| compound | space group | system | method | remark | work function [eV] |
|---|---|---|---|---|---|
| BaCuSn | C2/m | (110) surface, 8.3 Å film | DFT-r2SCAN | doubtful: this method may have relaxed the cell to another structure than the given one | 2.17 |